DFT results

* YPtZnAl2 (I4mm): PBEsol density of states within about 0.4 eV of the Fermi level 0.503 states/eV per atom
* ScPd2AgGa2 (P-3m1), neutral Pd-on-Ag antisite, 36-atom cell, from the pure elements: rev-vdW-DF2 (remark: doubtful: it includes the strain energy of another functional's geometry) formation energy -1.06 eV
* CdCl2 (R-3m), sheet, 3-layer: LDA electron affinity 4.16 eV
* NbWSe3Te (P3m1), Br substituting for Te (site 2 of 2), 1 in 6: OFR2 (remark: doubtful: it includes the strain energy of another functional's geometry) substitution energy -0.01 eV
* Mg2CuAs2O8 (P-1), neutral F interstitial, 26-atom cell: PBEsol net spin moment of the cell 1 μB, largest spin moment on one atom 0.596 μB
* KHSeO3(110) surface (P-1), 10.0 Å slab: PBEsol ionization potential 6.50 eV
* Sc5Ni2Sn (Fmmm), cobalt-on-nickel substitution, sublattice concentration 1/8: HSE06 substitution energy 0.81 eV
* Ba2AuAs (Fm-3m): PBEsol shear modulus (Hill average) 23.62 GPa, Young's modulus (Hill average) 59.53 GPa, Poisson's ratio (Hill average) 0.260, longitudinal speed of sound in a polycrystal 3.108 km/s, transverse speed of sound in a polycrystal 1.770 km/s, elastic Debye temperature 188.3 K
* Pt3NiAl4 (P4/mmm), neutral vacancy on the platinum sublattice (14-fold site), 32 atoms per supercell, pure elements as reference: r2SCAN formation energy 1.09 eV
* Hf3TaSe8 (P-3m1), neutral Se vacancy (site 1 of 4), 36-atom cell, from the pure elements: HSE06+D3(BJ) (remark: doubtful: it includes the strain energy of another functional's geometry) formation energy 4.50 eV
* KScS2 (R-3m), phosphorus-on-sulfur substitution, sublattice concentration 1/14: vdW-DF calculated widest gap near the Fermi level 1.297 eV, calculated gap between filled and empty levels 0.000 eV
* ordered GeS0.5Te0.5 (Pmc21): optB88-vdW (remark: doubtful) mean electron effective mass 0.22 electron masses